First-principles data

We ran rVV10 on C10H8As3O6Ta in C2 and found that its volume is 13.5 Å³ per atom.
When trigonal MgHg$_{5}$S$_{2}$Te$_{4}$ in P3m1, no. 156 is calculated with DFT (PBEsol), the wavenumber of the lowest-lying optical phonon at the Brillouin zone centre (negative if imaginary) is 14.03 1/cm.
We ran TASK on rhombohedral Sr$_{3}$SiN$_{3}$ in R-3, no. 148 and found that its hole effective mass m$_{h}$* harmonically averaged over directions is 0.847 mₑ.
We ran r2SCAN+D3(BJ) on HfZr2Se6 in P-31m (P-31m order with 33% unlike pairs) and found that its computed electronic band gap is 0.65 eV.